DFT results

ordered SrCuGe0.5Si0.5 (space group #99) | optB86b-vdW | density of states within about 0.2 eV of the Fermi level: 0.502 states/eV per atom
Ir3V (space group #194) | r2SCAN (remark: doubtful) | density of states within about 0.2 eV of the Fermi level: 0.353 states/eV per atom
Cu4Ni (space group #87) | r2SCAN | density of states within about 0.2 eV of the Fermi level: 0.407 states/eV per atom
Mo3Ta2 (space group #69) | rev-vdW-DF2 | density of states within about 0.2 eV of the Fermi level: 0.574 states/eV per atom
Ru3Ir (space group Pmm2), on the lattice of Ru3Ni | r2SCAN | density of states within about 0.2 eV of the Fermi level: 0.701 states/eV per atom | mean Fermi velocity: 6.560 10⁵ m/s | Drude plasma energy (mean over directions): 8.753 eV | resistivity times mean free path, ρλ (mean over directions): 4.827 10⁻¹⁶ Ω m²
hexagonal tricobalt nitride, (11-20) in-plane biaxial strain of -0.75% | HISS (remark: doubtful: the cell isn't fully relaxed) | density of states within about 0.2 eV of the Fermi level: 0.187 states/eV per atom | spin polarisation near the Fermi level: -20.59 % | largest spin moment on one atom: 2.407 μB | energy relative to the unstrained cell: -47.72 meV/atom | mean in-plane stress, positive in tension: 7.172 GPa
NbTiMo2 (space group Imm2), on the lattice of NbWMo2 | BEEF-vdW | density of states within about 0.2 eV of the Fermi level: 0.951 states/eV per atom | mean Fermi velocity: 3.975 10⁵ m/s
BePbSn2Te4 (space group #10) | PBEsol | density of states within about 0.2 eV of the Fermi level: 0.123 states/eV per atom | shear modulus (Hill average): 24.01 GPa | Young's modulus (Hill average): 61.86 GPa | Poisson's ratio (Hill average): 0.288 | longitudinal speed of sound in a polycrystal: 3.396 km/s | transverse speed of sound in a polycrystal: 1.853 km/s